Computed values

When Pt3Pd3Ag3InGa2 (Cmm2) is calculated with optB88-vdW (remark: doubtful: it includes the strain energy of another functional's geometry), the PtPdAgGa–PtPdAgIn mixing energy (P4mm endmembers as reference) is 20.24 meV per atom.